Simulation summary

* tin(II) bromide (SnBr₂) (space group P6₃/m, hexagonal): r²SCAN+rVV10 heat of formation -0.83 eV/atom [lab value: SnBr2 (orthorhombic, Pnma): formation enthalpy = -268 kJ/mol]
* Zn₇MgSr₂ (space group P4̄m2, tetragonal): r2SCAN heat of formation -0.22 eV/atom
* Ta2V3Sn (space group P63/mmc): r2SCAN heat of formation -0.08 eV/atom
* GaZn₁₁Ca (space group C2/m, monoclinic): r2SCAN heat of formation -0.14 eV/atom